DFT results

Crystal  Symmetry  Case  Theory  Remark  Substitutional energy [eV]
La3AlO  Cmcm  Y substituting for La (15-fold site), 1 in 18  HSE06  -  -0.22
C15 PuAl$_{2}$  -  La at the Pu position, 1-in-16 replacement  PBEsol  -  0.09
ordered SnSe$_{0.25}$Te$_{0.75}$  Cmmm  As at the Se position, 1-in-4 replacement  r2SCAN  doubtful  0.88
Sc$_{2}$AuAg$_{3}$  P4mm  Pb at the Ag position (next to 5 Ag and 5 Sc), 1-in-12 replacement  r²SCAN+rVV10  -  0.21
In$_{2}$Ga$_{4}$As$_{3}$Sb$_{3}$  P31m  Si at the As position, 1-in-9 replacement  PET-OMat-S (machine-learned potential)  -  1.02
Hg$_{3}$SSe$_{2}$  Cc  In at the Hg position (site 3 of 3), 1-in-18 replacement  vdW-DF-cx  doubtful: it includes the strain energy of another functional's geometry  -0.57
niobium monosulfide  P-3m1  Pd at the Nb position, 1-in-18 replacement  HSE06  doubtful: it includes the strain energy of another functional's geometry  0.91
La$_{2}$Pd$_{6}$B  R-3m  Al at the B position, 1-in-4 replacement  PBEsol  -  -0.87
NiAs-type AuSn  -  Zn at the Au position, 1-in-16 replacement  r²SCAN+D3(BJ)-ATM  -  0.30
Ag$_{6}$Mo$_{2}$O$_{7}$F$_{3}$Cl  P3m1  N at the O position (site 2 of 3), 1-in-14 replacement  LDA  doubtful: it includes the strain energy of another functional's geometry  3.33
ordered GaAs$_{0.375}$Sb$_{0.625}$  Amm2  Te at the Sb position (site 3 of 4), 1-in-10 replacement  BEEF-vdW  doubtful  -0.03
NpCuPO  P4/nmm  Y substituting for Np, 1 in 8  LDA  doubtful: it includes the strain energy of another functional's geometry  -1.76